First-principles data

- Sr3As2 [P-3m1]: r²SCAN (remark: doubtful: it relaxed to a cell whose proportions differ from the given one's by over 8%) elastic-constant Debye temperature T_D 180.8 K
- PdPtSi2 [P4mm, tetragonal], uniaxial strain ε = +1% along [100]: AM05 calculated E_g 0.00 eV
- ordered BeGeP1.5As0.5 [C2, monoclinic]: GGA-PBEsol bulk modulus B 86 GPa
- ScSb5Te9 [P3m1, trigonal]: rVV10 Hill shear modulus 19.63 GPa, E_Hill 49.44 GPa, stiffness matrix element C11 69.25 GPa, stiffness matrix element C12 20.15 GPa, stiffness matrix element C13 22.75 GPa
- Sn5S2SeTe2 [R-3m], at 6 GPa: r²SCAN V/N 25.4 Å³/atom
- B1 yttrium monoarsenide, cell parameters taken from NpAs: HSE calculated E_g 0.00 eV
- ZrSn2PtSe8 [P2/m, monoclinic], pressure: 4 GPa: r²SCAN+D3(BJ) V/N 23.0 Å³/atom
- WAl2OF5 [I4mm], on the lattice of WTl2OF5: r²SCAN (remark: doubtful: the average over energy may be far from the value at the Fermi level itself, and can even change the other way) density of states N(E) averaged over approximately E_F ± 0.2 eV 0.611 states/eV per atom
- h-boron nitride, under biaxial strain of -1.5% in the (0001) plane: GW (G0W0 from PBEsol) calculated E_g 5.26 eV [experiment: unstrained BN (hexagonal (α-BN), P63/mmc): band gap 6.0 eV (approximate)]
- Co2PtAl3 [P4/mmm, tetragonal]: SevenNet-l3i5 (machine-learned potential) Hill shear modulus 53.02 GPa, E_Hill 145.3 GPa, stiffness matrix element C11 222.9 GPa, stiffness matrix element C12 160.1 GPa, stiffness matrix element C13 170.6 GPa, stiffness matrix element C33 235.4 GPa
- In4P [P-3m1]: PET-MAD-S 1.6 (machine-learned potential) bulk modulus B 43 GPa
- CuInTe2 [I-42d], -2.25% uniaxial strain along [001], other dimensions held: HSE calculated E_g 1.08 eV [experiment: unstrained CuInTe2 (chalcopyrite, I-42d): band gap 0.95 eV (298 K)]